Calculated properties

FeRh<sub>2</sub>Al<sub>3</sub> (space group P4/mmm, tetragonal) (sheared by +3.6% between the [100] and [001] axes) was studied in DFT (LDA), where its DOS within ~0.2 eV of E<sub>F</sub> equals 0.539 states/eV per atom.

Within WC, BaSrHg<sub>2</sub>Sb<sub>2</sub> (space group P-3m1, trigonal) is found to have a DOS within ~0.2 eV of E<sub>F</sub> of 0.339 states/eV per atom.

Within MS0, YCu2Sb (space group P63/mmc) is found to have a DOS within ~0.2 eV of E<sub>F</sub> of 0.111 states/eV per atom.

Ti<sub>3</sub>Si (space group Cmcm, orthorhombic) was studied in DFT (PBEsol), where its DOS within ~0.2 eV of E<sub>F</sub> equals 0.747 states/eV per atom.

Within HSE12, Ni<sub>5</sub>GaP (space group P4/mmm, tetragonal) (+1.6% (100) biaxial strain, out-of-plane dimension fixed) is found to have a DOS within ~0.2 eV of E<sub>F</sub> of 0.088 states/eV per atom, an E<sub>strained</sub> − E<sub>unstrained</sub> of 7.908 meV/atom and a mean in-plane normal stress in the tension-positive convention of 6.712 GPa.

Within PBEsol+D3(BJ), Cu2AsCl (space group P3m1) is found to have a DOS within ~0.2 eV of E<sub>F</sub> of 0.347 states/eV per atom and an average electron speed at the Fermi level of 5.320 10⁵ m/s.

Within DFT (PBEsol), bcc Cu is found to have a DOS within ~0.2 eV of E<sub>F</sub> of 0.307 states/eV per atom, an average electron speed at the Fermi level of 10.87 10⁵ m/s and an energy relative to fcc of 33.85 meV/atom.

AuCu<sub>4</sub> (space group I4/mmm, tetragonal) was studied in DFT (PBEsol), where its DOS within ~0.2 eV of E<sub>F</sub> equals 0.286 states/eV per atom, its Hill-averaged shear modulus G<sub>H</sub> equals 50.09 GPa, its Young's modulus (Voigt–Reuss–Hill average) equals 136.6 GPa, its C<sub>11</sub> equals 254.3 GPa, its C<sub>12</sub> equals 110.5 GPa and its C<sub>13</sub> equals 154.2 GPa.